{"formula": "Ba₂CoAuN", "sg": "P4/mmm", "case": "under 1.5 GPa pressure", "xc": "HSE", "lowest optical phonon frequency at Γ (imaginary shown as negative) [cm⁻¹]": 38.11}
{"formula": "TiCuZnAl", "sg": "F-43m", "xc": "GGA-PBEsol", "lowest optical phonon frequency at Γ (imaginary shown as negative) [cm⁻¹]": 138.6, "electron mean free path at 300 K [nm]": 7.058}
{"formula": "SrZrSi₂O₇", "sg": "C2", "case": "(001) in-plane biaxial strain of +2%, no out-of-plane cell relaxation", "xc": "r²SCAN", "lowest optical phonon frequency at Γ (imaginary shown as negative) [cm⁻¹]": 47.69, "average ε∞": 3.184, "polarization-averaged long-wavelength refractive index": 1.784}
{"formula": "FrCsAt2", "sg": "P4/mmm", "case": "-1.6% biaxial strain in the (001) plane", "xc": "r²SCAN", "lowest optical phonon frequency at Γ (imaginary shown as negative) [cm⁻¹]": 31.43, "average ε∞": 3.505, "polarization-averaged long-wavelength refractive index": 1.872, "Δn (ne − no)": 0.001}
{"formula": "BaYPd2P2", "sg": "P-3m1", "xc": "PET-OMat-S (machine-learned potential)", "lowest optical phonon frequency at Γ (imaginary shown as negative) [cm⁻¹]": 71.03}
{"formula": "CsCdP", "sg": "P6̄m2", "xc": "GGA-PBEsol", "lowest optical phonon frequency at Γ (imaginary shown as negative) [cm⁻¹]": 59.89, "κl,avg (300 K) [W/(m K)]": 1.781, "lattice thermal conductivity perpendicular to the c axis at 300 K [W/(m K)]": 2.203, "c-axis component of the lattice thermal conductivity tensor at 300 K [W/(m K)]": 0.936, "Tr(κL)/3 at 300 K with zero isotopic mass variance [W/(m K)]": 1.798}
{"formula": "AgCu₅", "sg": "Cmmm", "xc": "GGA-PBEsol", "lowest optical phonon frequency at Γ (imaginary shown as negative) [cm⁻¹]": 122.1}
{"formula": "Ra₂ZnSeO₆", "sg": "Fm3̄m", "xc": "r²SCAN", "lowest optical phonon frequency at Γ (imaginary shown as negative) [cm⁻¹]": 59.58}
{"formula": "CsBrF6", "sg": "R-3m", "case": "on the lattice of CsClF6", "xc": "r²SCAN", "lowest optical phonon frequency at Γ (imaginary shown as negative) [cm⁻¹]": 53.28, "average ε∞": 2.344, "polarization-averaged long-wavelength refractive index": 1.531, "Δn (ne − no)": 0.002}
{"formula": "3R-MoS₂", "case": "under 4 GPa pressure", "xc": "optPBE-vdW", "lowest optical phonon frequency at Γ (imaginary shown as negative) [cm⁻¹]": 282.9}
{"formula": "Ba2SrAs2", "sg": "P-3m1", "xc": "GGA-PBEsol", "lowest optical phonon frequency at Γ (imaginary shown as negative) [cm⁻¹]": 70.01}
{"formula": "Pb₆S₅Te", "sg": "C2/m", "xc": "r²SCAN", "lowest optical phonon frequency at Γ (imaginary shown as negative) [cm⁻¹]": -37.33}
{"formula": "SrHfO3", "sg": "Cmcm", "xc": "GGA-PBEsol", "lowest optical phonon frequency at Γ (imaginary shown as negative) [cm⁻¹]": 56.65, "average ε∞": 4.427, "polarization-averaged long-wavelength refractive index": 2.104}
{"formula": "Sn2CGe", "sg": "P3m1", "xc": "GGA-PBEsol", "lowest optical phonon frequency at Γ (imaginary shown as negative) [cm⁻¹]": 27.65}
{"formula": "IrAgCu₂", "sg": "P4/mmm", "case": "under 2.5 GPa pressure", "xc": "r²SCAN", "lowest optical phonon frequency at Γ (imaginary shown as negative) [cm⁻¹]": 90.00}
{"formula": "TiAu₄", "sg": "I4/m", "case": "biaxial ε∥ = +0.8%, (110) plane", "xc": "EAM (force field)", "lowest optical phonon frequency at Γ (imaginary shown as negative) [cm⁻¹]": 70.43}
{"formula": "Zn₃SiAl", "sg": "P6₃mc", "xc": "GGA-PBEsol", "lowest optical phonon frequency at Γ (imaginary shown as negative) [cm⁻¹]": 22.87}
{"formula": "ZnScAsSe", "sg": "R3m", "xc": "PET-OMat-S (machine-learned potential)", "lowest optical phonon frequency at Γ (imaginary shown as negative) [cm⁻¹]": 38.56}
{"formula": "CaPdRhGe₂", "sg": "I4̄m2", "xc": "GGA-PBEsol", "lowest optical phonon frequency at Γ (imaginary shown as negative) [cm⁻¹]": 124.3, "phonon-induced electrical resistivity parallel to the basal plane at 300 K [uOhm cm]": 27.25, "phonon-limited resistivity along the c axis at 300 K [uOhm cm]": 20.71, "dimensionless electron–phonon coupling λel-ph": 0.355, "electron mean free path at 300 K [nm]": 6.429}
{"formula": "Mg₄AuGa", "sg": "I422", "xc": "PET-OMat-S (machine-learned potential)", "lowest optical phonon frequency at Γ (imaginary shown as negative) [cm⁻¹]": 89.07}
{"formula": "Mg₄CuTl", "sg": "I422", "xc": "GGA-PBEsol", "lowest optical phonon frequency at Γ (imaginary shown as negative) [cm⁻¹]": 73.70}
{"formula": "Ag₈SF₆", "sg": "R3̄", "case": "biaxial ε∥ = +1.5%, (101̄0) plane", "xc": "GGA-PBEsol", "lowest optical phonon frequency at Γ (imaginary shown as negative) [cm⁻¹]": 29.51}
{"formula": "InSnSb₂", "sg": "R3̄m", "xc": "AM05", "lowest optical phonon frequency at Γ (imaginary shown as negative) [cm⁻¹]": 86.47}
{"formula": "Mg2PtAg", "sg": "P4/mmm", "xc": "GGA-PBEsol", "lowest optical phonon frequency at Γ (imaginary shown as negative) [cm⁻¹]": 84.00, "phonon-induced electrical resistivity parallel to the basal plane at 300 K [uOhm cm]": 5.697, "phonon-limited resistivity along the c axis at 300 K [uOhm cm]": 4.970, "dimensionless electron–phonon coupling λel-ph": 0.246, "electron mean free path at 300 K [nm]": 21.76}